At the r²SCAN level, BaGeO3 (R-3m) (on the lattice of BaSiO3) shows a G_Hill of 101.3 GPa, a Hill Young's modulus E_H of 260.3 GPa, a C11 of 328.4 GPa, a C12 of 125.8 GPa and a C13 of 114.2 GPa.

According to PET-OMat-S (machine-learned potential), Pd2Co2Si (Cmmm) has a G_Hill of 48.06 GPa, a Hill Young's modulus E_H of 130.7 GPa, a Poisson's ratio ν_H in the Hill approximation of 0.360, an isotropic aggregate V_P of 5.034 km s⁻¹, a polycrystalline transverse sound velocity of 2.356 km s⁻¹ and a Debye temperature from elastic constants of 329.5 K.

At the Stillinger-Weber (force field) level, HgCd3S3Te (R3m) shows a G_Hill of 29.38 GPa, a Hill Young's modulus E_H of 75.06 GPa, a C11 of 95.28 GPa, a C12 of 34.28 GPa, a C13 of 35.34 GPa and a C33 of 105.8 GPa.

According to GGA-PBEsol, FeCs2Se2O6 (R-3m) has a G_Hill of 20.23 GPa, a Hill Young's modulus E_H of 53.13 GPa, a C11 of 108.1 GPa, a C12 of 50.95 GPa, a C13 of 26.33 GPa and a C33 of 48.96 GPa.